Crystal; Space group; Case; Theory; Remark; Result
hydroxylated rutile SnO2(110), with 4.7 terminal OH and 4.7 bridging OH per nm²; -; reaction O-H* + InCp → O-In* + CpH (first ligand exchange), 1.29 nm² cell; rev-vdW-DF2//r2SCAN+rVV10; "not checked against measurements; a bond of the adsorbed molecule has already changed; sensitive to the slab's thickness"; pre-reaction adsorption energy, negative when bound -1.55 eV
bixbyite In2O3; No. 206; substitutional molybdenum on the indium site, charge +1, spin 1, on the In site with 6 O at a mean 2.19 Å, about C2 symmetry, nucleus: In with 6 O at 2.17 to 2.26 Å, 3.82 Å from the atom with the most spin, mean of 2 alike; r2SCAN on HSE06 geometries; the isotropic part lacks core polarization; "isotropic hyperfine coupling constant a_iso for ¹¹⁵In 24.1 MHz; b(¹¹⁵In) (A∥ = a + 2b) 0.75 MHz"
Ge-I; -; carbon–vacancy pair, at the measured lattice, charge -3, C3v symmetry, local vibrational mode: the only one, 2-fold degenerate; RPBE; -; harmonic mode frequency ω (64-site supercell, Brillouin zone sampled at one point) 633 cm⁻¹
0°-aligned CaI2 bilayer with AbC-BcA stacking order; -; stacking sequence read from the bottom up, capital letters denote anions; optB86b-vdW; "not checked against measurements; sensitive to the choice of valence shells"; "energy difference ΔE from the AbC AbC configuration 5.13 meV per unit cell; vdW gap d_vdW (atomic plane to atomic plane) 3.449 Å"